{"compound": "Hf(N(CH3)2)3(NH3) adsorbed on Hf/N-terminated HfN(100)", "method": "r2SCAN+rVV10//rev-vdW-DF2", "remark": "the same calculation in rev-vdW-DF2 missed its lab check; the program warned about an electronic state", "formation energy (against Hf(s), CH4(g), NH3(g) and H2(g)) [eV]": 1.30}
{"compound": "adsorbed MoN on Mo(111)", "method": "RPBE//rev-vdW-DF2", "remark": "the same calculation in rev-vdW-DF2 missed its lab check", "formation energy (against Mo(s), NH3(g) and H2(g)) [eV]": 0.09}
{"compound": "Ni(cyclo[CCHCHCHCH])(CH2CHCH2) adsorbed on Al/Ni-terminated NiAl(110) precovered with 3.2 I per nm²", "system": "0.94 nm² cell", "method": "r2SCAN+rVV10//rev-vdW-DF2", "remark": "the same calculation in rev-vdW-DF2 missed its lab check on clean surfaces; the layer rearranges into a higher form than its reference, and a lower one may exist", "formation energy (against Ni(s), CH4(g) and H2(g)) [eV]": 9.93, "change in adsorption energy from the clean surface (positive if weaker) [eV]": 0.29}
{"compound": "interstitial H2 in amorphous In-Ga-O (In:Ga = 1:2)", "system": "void-adjacent sites (mean), Fermi energy at the CB minimum, w.r.t. H2 gas", "method": "HSE06 hybrid DFT", "remark": "a learned potential made the glass; not checked against measurements", "formation energy (charge 0, where H2 stays whole) [eV]": 0.35}
{"compound": "F interstitial in amorphous Ga-Zn-O (Ga:Zn = 1:1)", "system": "fluoride site in the -1 state, F–cation distances 1.88 Å (Ga) and 2.15 Å (Zn), EF at the CB edge, ref. ½F2", "method": "HSE06 (relaxed in HSE06)", "remark": "a learned potential made the glass; not checked against measurements; one site in one model", "formation energy (charge -1) [eV]": -3.84}
{"compound": "adsorbed B atom on Ru(0001)", "method": "RPBE//rev-vdW-DF2", "remark": "the same calculation in rev-vdW-DF2 missed its lab check", "formation energy (against BH3(g) and H2(g)) [eV]": -0.88}
{"compound": "SiOC(CH3)(CHC(CH3)(O))/Ir(111)", "method": "r2SCAN+rVV10//rev-vdW-DF2", "remark": "the same calculation in rev-vdW-DF2 missed its lab check", "formation energy (against CH4(g), H2O(g), SiH4(g) and H2(g)) [eV]": 2.50}
{"compound": "Al(CH3CH(CH3)O) adsorbed on Al-terminated γ-TiAl(110)", "method": "RPBE//rev-vdW-DF2", "remark": "the same calculation in rev-vdW-DF2 missed its lab check", "formation energy (against Al(s), CH4(g), H2O(g) and H2(g)) [eV]": 1.46}
{"compound": "interstitial O in amorphous In-Ga oxide (In:Ga = 1:5)", "system": "at a site where it rests at charge 0 as a peroxide ion, with O bonded to Ga at 1.88 Å, In at 2.13 Å, and O bonded to Ga at 1.86 Å, Fermi level at the conduction band minimum, against ½O2", "method": "r2SCAN meta-GGA", "remark": "a learned potential made the glass; not checked against measurements, and a related check on crystals missed; a single hole may be bound too weakly; one site in one model", "formation energy (charge -1) [eV]": -0.04}
{"compound": "BHOCH(CH2N(CH3)2)(CH3) adsorbate on the Cu(111) slab", "method": "r2SCAN+rVV10//rev-vdW-DF2", "remark": "the same calculation in rev-vdW-DF2 missed its lab check", "formation energy (against BH3(g), H2O(g), CH4(g), NH3(g) and H2(g)) [eV]": 2.42}
{"compound": "interstitial F in amorphous Ga-Zn oxide (Ga:Zn = 1:5)", "system": "at a site where it rests at charge -1 as a fluoride ion, with F bonded to Ga at 1.99 Å, Zn at 2.05 Å, Zn at 2.27 Å, Fermi level at the conduction band minimum, against ½F2", "method": "DD-PBE0", "remark": "a learned potential made the glass; not checked against measurements; one site in one model", "formation energy (charge -1) [eV]": -4.05}
{"compound": "O_i in a-In-Ga-Zn-O (In:Ga:Zn = 2:3:1)", "system": "at a site where it rests at charge 0 as a peroxide ion, with O bonded to In at 2.12 Å, In at 2.19 Å, and O bonded to Ga at 2.00 Å, Ga at 2.03 Å, Fermi level at the conduction band minimum, against ½O2", "method": "HSE06 (relaxed in HSE06)", "remark": "a learned potential made the glass; not checked against measurements, and a related check on crystals missed; one site in one model", "formation energy (charge 0) [eV]": 1.13, "formation energy (charge -1) [eV]": 0.19, "formation energy (charge -2) [eV]": -1.33}